Calculated properties

Within HSE, CrMnSb2O8 (Cmmm) (+2.25% shear strain between [010] and [100]) (remark: doubtful: the step to a band edge, which was taken from another method's bands, may not hold here) is found to have a calculated band gap of 1.99 eV.
Within r²SCAN, Pb2CdS2Se (Imm2, no. 44) (+1.5% shear strain between [001] and [100]) (remark: doubtful) is found to have a mean electron effective mass of 0.19 electron masses.